Computed values

Q: What does GFN1-xTB (tight binding) give for HfZrTi2S8 (Cmm2) (-1% biaxial strain in the (001) plane)?
A: The energy relative to the unstrained cell is 1.700 meV/atom and the mean in-plane stress, positive in tension is -1.345 GPa.

Q: What does PBEsol+D3 give for MgAl2O4 spinel ((001) in-plane biaxial strain of -1%)?
A: The energy relative to the unstrained cell is 1.308 meV/atom and the mean in-plane stress, positive in tension is -2.295 GPa.

Q: What does SevenNet-l3i5 (machine-learned potential) give for monoclinic CoNiSi4 (#12) ((001) in-plane biaxial strain of +1%)?
A: The energy relative to the unstrained cell is 1.167 meV/atom and the mean in-plane stress, positive in tension is 1.451 GPa.

Q: What does PBEsol+D3(BJ) give for monoclinic CdHg2S3 (#8) ((100) in-plane biaxial strain of -3%)?
A: The energy relative to the unstrained cell is 12.25 meV/atom and the mean in-plane stress, positive in tension is -2.614 GPa.